formula	space group	case	functional	result
TaTi3Si4	Pmmm	at 1.5 GPa	r²SCAN	density of electronic states g(E) within roughly 0.2 eV on either side of the Fermi level 0.538 states/eV per atom
AgLi2Pb	F-43m, #216	-	r²SCAN	density of electronic states g(E) within roughly 0.2 eV on either side of the Fermi level 0.262 states/eV per atom; Fermi-surface average of vF 10.40 10⁵ m/s; Voigt–Reuss–Hill shear modulus 19.63 GPa; aggregate Young's modulus Y (VRH) 51.49 GPa; elastic stiffness c11 54.20 GPa; elastic stiffness c12 41.16 GPa